{"formula": "Ba2MnTcO6", "sg": "P-6m2", "xc": "r2SCAN+U", "largest atomic moment [μB]": 2.54, "magnetisation [T]": 0.00, "lead of parallel spins over the best other order [meV per magnetic atom]": -141}
{"formula": "orthorhombic Co2TeSe", "sg": "Pmmn, #59", "case": "double counting: fixed, kelvin: 600", "xc": "PBEsol+DMFT at 600 K with a fixed double counting, paramagnetic", "paramagnet's gap by DMFT [eV]": 0.0, "mass enhancement by DMFT": 2.4, "electronic heat capacity coefficient γ by DMFT, per formula unit [mJ/(mol K²)]": 21.3, "paramagnet's largest lasting local moment along one axis by DMFT [μB]": 0.7, "largest instantaneous local moment along one axis by DMFT [μB]": 1.54}
{"formula": "rhombohedral Li4CaEuPb2", "sg": "R-3m, #166", "xc": "r2SCAN+rVV10", "shear modulus [GPa]": 27.3, "Young's modulus [GPa]": 64}
{"formula": "triclinic RbFe2OCl5", "sg": "P-1, #2", "xc": "r2SCAN+U", "net magnetic moment [μB per atom]": 0.0}